First-principles data

When the reaction [C4H7O]* + Hf(NEtMe)4 → NEtMe* + [C4H7O]Hf(NEtMe)3* (Hf(NEtMe)4 = tetrakis(ethylmethylamido)hafnium) at a full inhibitor layer of butanal (bound by butanal → C4H7O* + ½ H2; 3.8 per nm²), less one molecule per cell, on Ru (0001), bare (1.57 nm² cell) is calculated with r2SCAN+rVV10, the transition-state Hf–O distance (reacting atoms) is 2.10 angstrom, the transition-state Hf–N distance (reacting atoms) is 3.46 angstrom and the transition-state N–Ru distance (reacting atoms) is 2.04 angstrom. When the gas-phase reaction B(iBu)3 → B(iBu)2 + iBu is calculated with PBE0-D3(BJ), the B-C bond distance to the departing ligand in the reactant complex is 1.576 angstrom, the Σ(Wiberg-Mayer bond orders) to the leaving ligand is 1.01, the inverse compliance constant of the breaking bond is 345 N/m, the Σq_Bader over the atoms of the leaving ligand, reactant state is -0.66 e and the vertical electronic dissociation energy (unrelaxed fragments) is 472 kJ/mol. When Na adatom on porous free-standing graphene lacking one six-atom ring, the 6 dangling-bond edge atoms each capped by one F is calculated with rev-vdW-DF2 on r2SCAN+rVV10 geometries (remark: the same calculation in r2SCAN+rVV10 missed its lab check), the adsorption energy at the most stable site, relative to the isolated atom (positive = bound) is 1.46 eV, the transition-state energy for penetration relative to the free atom is -1.16 eV, the energy at the most stable site relative to an adatom on the pristine sheet is -0.75 eV and the saddle-point energy for permeation through the sheet, relative to an adatom on the pristine sheet is -0.45 eV. When the gas-phase dissociative electron attachment e⁻ + OsS2 → OsS⁻ + S is calculated with CCSD(T)//ωB97X-D3(BJ) (remark: not checked against measurements; some of this molecule's thresholds have a large triples correction), the Eth (thermochemical, 0 K) is 2.62 eV. We ran scalar-relativistic LDA on the Mg–Cu pair (neutral atoms, isolated) (lowest electronic state found, classical scattering by the repulsive part of the potential, by centre-of-mass energy) (remark: not checked against measurements) and found that its transport cross-section σtr at E = 100 eV is 2.78 Å², its transport cross-section σtr at E = 300 eV is 1.66 Å², its transport cross-section σtr at E = 1000 eV is 0.796 Å² and its transport cross-section σtr at E = 3000 eV is 0.366 Å². We ran PW6B95-D3(BJ)//ωB97X-D3(BJ) on the reactant-side complex (gas-phase oxidative addition, Ni(PF3)3 + H2O → NiH(OH)(PF3)3) (singlet) (remark: not checked against measurements) and found that its enthalpy relative to the separated reactants at 298 K is -40.5 kJ/mol. We ran ωB97M-V//r2SCAN+rVV10 on the reaction Hf* + 4 F* + HI(g) → Hf vacancy + HfF3I(g) + HF(g) at a top Hf atom (originally bonded to 5 F and 1 O) on a-HfO2 surface, F surface density 6.7 nm⁻² (1.19 nm² cell) (remark: r2SCAN+rVV10 missed its lab check on which materials etch; one patch of a glass that a learned potential made; the surface is metastable, as it has a lower form) and found that its ΔE_rxn per atom removed (overall reaction) is 4.81 eV. We ran ωB97M-V/SMD//B3LYP-D4 on the second intermediate in the aqueous cleavage of the Si-C bond of Si(NH2)3-CH2SiH3 (a cluster model of SiCN) by water (3 further explicit waters, in pure water, associative path; at this point: adduct) and found that its Si-C Wiberg bond order (bond to the leaving group) is 0.68, its q_IAO(central Si) is 1.66 e and its IAO charge on the leaving C is -1.09 e.